Computed values

| crystal | symmetry | system | functional | result |
|---|---|---|---|---|
| Mo3B4 | Immm, #71 | - | HSE12s | density of states within about 0.2 eV of the Fermi level 0.343 states/eV per atom |
| PdAu2InSb2 | P-4m2 | - | DFT-PBEsol | density of states within about 0.2 eV of the Fermi level 0.470 states/eV per atom; Drude plasma energy (mean over directions) 4.335 eV; Drude plasma energy (in the basal plane) 4.426 eV; Drude plasma energy (along c) 4.148 eV; resistivity times mean free path, ρλ (mean over directions) 17.78 10⁻¹⁶ Ω m²; resistivity times mean free path, ρλ (in the basal plane) 16.92 10⁻¹⁶ Ω m² |
| LaBiTiAlO6 | R3, #146 | - | PBEsol+SOC | density of states within about 0.2 eV of the Fermi level 0.380 states/eV per atom; largest spin moment on one atom 0.588 μB; largest orbital moment on one atom, in size 0.015 μB |
| SrLaCu2Sb2 | P-3m1, #164 | - | DFT (LDA) | density of states within about 0.2 eV of the Fermi level 0.371 states/eV per atom |
| LaZnGa | P63/mmc | - | HSEsol | density of states within about 0.2 eV of the Fermi level 0.350 states/eV per atom |
| Zr2Pb2CGe3 | Pmm2, #25 | - | TASK | density of states within about 0.2 eV of the Fermi level 0.434 states/eV per atom |
| WP2 | Cmc21 | - | HISS | density of states within about 0.2 eV of the Fermi level 0.131 states/eV per atom |
| Ta2Al3Pb | Fmmm, #69 | - | DFT-PBEsol | density of states within about 0.2 eV of the Fermi level 0.370 states/eV per atom; shear modulus (Hill average) 42.78 GPa; Young's modulus (Hill average) 112.6 GPa; Poisson's ratio (Hill average) 0.316; longitudinal speed of sound in a polycrystal 4.400 km/s; transverse speed of sound in a polycrystal 2.281 km/s |
| PdPtSn4 | P4/mmm, #123 | - | r2SCAN+SOC | density of states within about 0.2 eV of the Fermi level 0.357 states/eV per atom |
| RhAu | I4_1/amd, #141 | using the RhPt cell parameters | r2SCAN+D3(BJ) | density of states within about 0.2 eV of the Fermi level 0.709 states/eV per atom; mean Fermi velocity 4.393 10⁵ m/s; spin polarisation near the Fermi level -39.41 %; largest spin moment on one atom 0.955 μB |
| In2Si | I4/mcm | on the lattice of In2Al | DFT-HSE06 | density of states within about 0.2 eV of the Fermi level 0.509 states/eV per atom |
| TlGe2Sb | I-42d, #122 | - | DFT-r2SCAN | density of states within about 0.2 eV of the Fermi level 0.077 states/eV per atom |